Q: What does r²SCAN+rVV10 give for Sn₆As₅ in C2/m, monoclinic?
A: The plasma frequency is 4.80 eV, the rms Fermi velocity is 7.91 ×10⁵ m/s, the resistivity times mean free path is 18.6 ×10⁻¹⁶ Ω m², the lowest plasma frequency is 4.16 eV, the highest plasma frequency is 5.51 eV and the resistivity times mean free path along best axis is 15.7 ×10⁻¹⁶ Ω m².

Task: estimate the DFT-r2SCAN result for Sr₂Ni₄GeSb₃ in P4̄m2, tetragonal.
Answer: plasma frequency 4.28 eV, rms Fermi velocity 5.07 ×10⁵ m/s, resistivity times mean free path 14.1 ×10⁻¹⁶ Ω m², lowest plasma frequency 3.02 eV, highest plasma frequency 4.79 eV and resistivity times mean free path along best axis 11.5 ×10⁻¹⁶ Ω m²

Q: What does DFT-r2SCAN give for Hf2CuAl in P4/mmm?
A: The plasma frequency is 4.18 eV, the rms Fermi velocity is 4.28 ×10⁵ m/s, the resistivity times mean free path is 13.1 ×10⁻¹⁶ Ω m², the lowest plasma frequency is 3.48 eV, the highest plasma frequency is 4.49 eV and the resistivity times mean free path along best axis is 10.7 ×10⁻¹⁶ Ω m².

Task: estimate the DFT-r2SCAN result for PrRhZn in Pnma, orthorhombic.
Answer: plasma frequency 2.92 eV, rms Fermi velocity 3.76 ×10⁵ m/s, resistivity times mean free path 23.6 ×10⁻¹⁶ Ω m², lowest plasma frequency 2.22 eV, highest plasma frequency 3.68 eV and resistivity times mean free path along best axis 14.9 ×10⁻¹⁶ Ω m²